Computed values

At the PBEsol level, NaS8 in Cm (at 1.5 GPa) shows a density of states within about 0.2 eV of the Fermi energy of 0.223 states/eV per atom.
At the rSCAN level, tetragonal ZrNi2In5 in I4/mmm, tetragonal shows a density of states within about 0.2 eV of the Fermi energy of 0.360 states/eV per atom.